formula & symmetry & system & method & remark & result \\
\hline
cubic purple plague (AuAl2) & Fm-3m, No. 225 & 0.2 at% Al above stoichiometry & RPBE + transition-state theory with r2SCAN vibrations & the same calculation in r2SCAN missed its lab check on diffusion in compounds; a lower path may exist & activation energy for net-transport (not tracer) diffusion of Au at 300 °C 2.17 eV; log10 of the mass-transport (non-tracer) diffusion coefficient of Au in cm²/s at 100 °C -31.5; log10 of the mass-transport (non-tracer) diffusion coefficient of Au in cm²/s at 300 °C -21.3; log10 of the mass-transport (non-tracer) diffusion coefficient of Au in cm²/s at 400 °C -18.5 \\
reaction Mo(PhEt)2* → Mo(cyclo[C(CHCH3)CHCHCHCHCH])(PhEt)* + H* on Mo(321) & - & PhEt: ethylbenzene & harmonic transition-state theory on r2SCAN+rVV10//rev-vdW-DF2 & the same calculation in rev-vdW-DF2 missed its lab check on barriers & log10 of the rate constant of the forward reaction in s⁻¹ at 200 °C 9.2; log10 of the rate constant of the forward reaction in s⁻¹ at 300 °C 9.8; log10 of the rate constant of the forward reaction in s⁻¹ at 400 °C 10.2; log10 of the reaction probability per incident gas molecule at 300 °C 0.0 \\
amorphous multicomponent oxide with In, Ga and Zn cations in a mole ratio of 3:1:1 & - & In atom (neighbours O at 2.06, 2.16 and 2.20 Å; H at 1.70 Å; nearest metal Zn at 3.02 Å; 1.7 Å from the defect) at an O vacancy holding two H (charge 0; as two H on metals; the missing O was bonded to 3 In and 1 Ga; nearest metals Ga at 1.8 Å, In at 2.3 Å, In at 2.7 Å, In at 2.7 Å and In at 3.4 Å) & r2SCAN ΔSCF & not checked against measurements; a learned potential made the glass & In 3d core-level shift (CLS) from the mean In binding energy in the pristine film -0.07 eV \\
isolated neutral Mg–Cs atom pair & - & lowest-energy electronic solution found, head-on encounter, energy as ECM & scalar-relativistic r2SCAN & not checked against measurements & minimum approach distance at an energy of 1 eV 2.772 Å; minimum approach distance at an energy of 3 eV 2.293 Å; minimum approach distance at an energy of 10 eV 1.820 Å; minimum approach distance at an energy of 30 eV 1.449 Å; minimum approach distance at an energy of 100 eV 1.063 Å; minimum approach distance at an energy of 300 eV 0.789 Å \\
Al(CH3CH(CH2)CH3)F2(ads) on Al3Ti(110) with outermost Al layer & - & - & RPBE//rev-vdW-DF2 & the same calculation in rev-vdW-DF2 missed its lab check & chemisorption or physisorption energy (negative if bound) -1.07 eV; ΔEf [Al(s), CH4(g), HF(g), H2(g) reference] -0.46 eV \\
CCCCC* → CCC* + C2* step on the Ni-terminated (100) facet of δ-Ni2Si, indexed with b < a < c & - & - & optB88-vdW//rev-vdW-DF2 & the same calculation in rev-vdW-DF2 missed its lab check; the surface itself rearranges & activation barrier relative to the adsorbed reactant 1.69 eV \\
reaction cyclo[CCCHCHCHCH]* → CCHCHCHCHC* on Si-terminated C54-TiSi2(111) & - & - & r2SCAN+rVV10//rev-vdW-DF2 & not checked against measurements & reaction energy E_rxn, non-interacting separate adsorbates 0.99 eV \\
amorphous Al2O3 with 7.2×10¹⁴ OH/cm² & - & reaction [C2F3O2]* + MoO2Cl2 → Cl* + [C2F3O2]MoO2Cl* at a full inhibitor layer of CF3COOH (bound by CF3COOH + OH* → C2O2F3* + H2O; 3.6 per nm²), 1.11 nm² supercell & optB88-vdW//r2SCAN+rVV10 & not checked against measurements; one patch of a glass that a learned potential made; the slab has a lower form & apparent activation energy relative to the separated reactants 0.57 eV; activation energy Ea referenced to the adsorbed state 1.37 eV \\
Si vacancy near the Si3N4/Si(001) interface & - & 1.1 Å into Si from interface 2, site bonded to 2 N and 2 Si & HISS & one site in one model; shallow levels aren't counted; includes a wider rearrangement of the stack & equilibrium trap charge state with EF at Ev of Si 2 e; stable charge state at the Si CBM -2 e \\
bare (111) surface of Cu2O & - & ordered monolayer of the phosphonic acid C4H11O3P (R-PO(OH)2 → RPO3H* + H*, R = butyl, H* on a surface anion), 4.84 × 10¹⁴ molecules/cm², 3 per cell & optB88-vdW on rev-vdW-DF2 geometries & this kind of calculation missed its lab check; such changes were mostly too negative; a non-stoichiometric surface may be more stable; not every molecule is bonded to the surface; protons moved, so the layer isn't quite the equation's product; includes a rearrangement of the surface & coating-induced work function change Δφ from the vacuum level shift under flat-band conditions -1.31 eV \\
isolated neutral Na–Re atom pair & - & lowest of the calculated electronic states & scalar-relativistic r2SCAN & - & highest occupied molecular orbital energy at a separation of 2 Å -3.15 eV; highest occupied molecular orbital energy at a separation of 2.2 Å -2.87 eV; highest occupied molecular orbital energy at a separation of 2.4 Å -2.63 eV; highest occupied molecular orbital energy at a separation of 2.6 Å -2.45 eV \\
CHNH2* dissociation to CHNH* + H* at the (111) surface of iridium & - & - & harmonic transition-state theory on rev-vdW-DF2 & this method missed its lab check on barriers & log10 of the rate constant of the forward reaction in s⁻¹ at 200 °C 3.4; log10 of the rate constant of the forward reaction in s⁻¹ at 300 °C 5.2; log10 of the rate constant of the forward reaction in s⁻¹ at 400 °C 6.4; log10 of the reverse rate coefficient in s⁻¹ per surface site at 300 °C, for unit coverages of the reacting species 4.2 \\
missing O atom near the interface of amorphous Al2O3 with amorphous SiO2 & - & at a depth of 2.1 Å in amorphous Al2O3 from interface 1, 3-fold coordinated by Al & HSE06 hybrid DFT & one site in one model & spin-only total magnetic moment of the supercell, charge state 0 0.00 Bohr magnetons; d_min(Al–Al) across the vacancy, q = 0 2.73 Å \\
one N atom replacing one O atom in amorphous In-Ga-Zn oxide (In:Ga:Zn atomic ratio 3:2:1) & - & O site, original bond lengths Ga–O 1.87 Å, Zn–O 2.04 and 2.09 Å, In–O 2.10 Å & HSE06 (relaxed in HSE06) & a learned potential made the glass; not checked against measurements, and a related check on crystals missed; one site in one model & reaction energy for filling the oxygen vacancy with ½N2 (charge state 0 → -1, Fermi level at the CBM, negative if favorable) 0.02 eV; reaction energy for filling the oxygen vacancy with ½N2 (charge state +2 → -1, Fermi level at the CBM, negative if favorable) 0.00 eV \\
the reaction cyclo[CH(SiI2)CHCHCHCH]* → (Cp)* + SiI2* on Si-terminated IrSi(011) (axes b < a < c) & - & - & rev-vdW-DF2 & not checked against measurements & reaction energy E_rxn, non-interacting separate adsorbates 0.35 eV \\
reaction RhF6* + Zn* → RhF5* + ZnF* on the Rh(111) surface & - & - & rev-vdW-DF2 & this method missed its lab check; the path may rise further; a lower minimum lies just before the saddle; only an estimate, as no saddle converged; the top lies below the separated reactants or products & activation energy relative to the separately adsorbed reactants -0.13 eV \\
one N atom replacing one O atom in amorphous In-Ga-Zn oxide (In:Ga:Zn atomic ratio 2:1:1) & - & oxygen position formerly bound to gallium (1.79 Å), zinc (1.93 Å) and indium (2.08 Å) & HSE06 hybrid DFT & a learned potential made the glass; not checked against measurements, and a related check on crystals missed; the RPA puts such levels lower in energy; one site in one model & (-/+) CTL below the CBM 0.31 eV \\
dissociation of adsorbed SiFCH3 into adsorbed SiCH3 and F on the Ni/Si-terminated NiSi(111) surface & - & - & RPBE//rev-vdW-DF2 & - & activation barrier relative to the adsorbed reactant 0.69 eV \\
single tungsten atom on the (111) face of copper & - & - & DFT (PBEsol) & the same calculation in r2SCAN+rVV10 missed its lab check on barriers & lowest hopping diffusion barrier 0.026 eV \\
bixbyite In2O3 & Ia-3 & vacancy of O next to a vacancy of O, net spin 1 μB at charge +3 and 0 μB at charge +2, in a metastable form at charge +3 & HISS & one charge is never the lowest (negative U); the pair isn't bound at some charges; the host also self-traps holes; such values missed their lab check & photon energy of vertical emission on hole capture at charge +2, if radiative 1.03 eV; E_abs for hole photoemission to the valence band from q = +3 (vertical) 2.59 eV \\
antipolar orthorhombic (Pbca) HfO2 doped with 9.38 cat.% Mn, charge-compensated by oxygen vacancies on 4.69% of the O sites & - & no applied stress, one SQS realization with cell contents Hf29Mn3O61 & HSE06 on r2SCAN+rVV10 geometries & not checked against measurements; the polar phase is strongly distorted & ΔE vs. Pca2_1 -1.8 meV per formula unit \\
Si(100)-(2×1) surface with all dimers doubly occupied by Br (one per dimer atom) & - & one impact of a neutral 15 eV Ar atom, incident along the normal, on a line that passes 0.93 Å from Br 2.1 Å above the top and 0.70 Å from Si at the top, slab at 0 K, depths below the host's highest atom, negative above it & r2SCAN molecular dynamics & one trajectory, not a mean & depth of the projectile at t = 1.3 fs -5.84 Å; depth of the projectile at t = 8.9 fs -5.19 Å; depth of the projectile at t = 16.6 fs -4.54 Å; depth of the projectile at t = 24.8 fs -3.90 Å; depth of the projectile at t = 33.1 fs -3.44 Å; depth of the projectile at t = 37.8 fs -3.31 Å \\
subsurface S interstitial at the Si-terminated CoSi2(111) surface & - & 2.0 S atoms/nm², lowest-energy site 2.58–5.16 Å below the surface & rev-vdW-DF2 & this method missed its lab check on pure metals; the thin clean slab is slightly more stable with its upper planes slid; metastable, as a structure with a displaced host atom lies over 1 eV lower & absorption energy (S referenced to gas-phase H2S − H2, negative = exothermic) 3.02 eV; energy relative to adsorbed S 4.16 eV \\
Cu atom dissolved interstitially in amorphous Ti47N33O20 & - & largest interstitial voids as initial sites, relaxed, arithmetic mean over sites & r2SCAN meta-GGA & a learned potential made the glass & net atomic charge of Cu at its resting site from Bader analysis 0.35 e; Bader volume of Cu at rest 12.6 Å3; local moment on the Cu atom at its resting site 0.0 Bohr magnetons; distance from Cu to its nearest neighbor at rest 1.93 Å \\